| Crystal | Space group | Method | Electronic density of states near the Fermi level (within about 0.2 eV) [states/eV per atom] | Mean carrier speed at the Fermi energy [10⁵ m/s] |
|---|---|---|---|---|
| La2NiSn | R3m | LDA | 0.457 | 3.637 |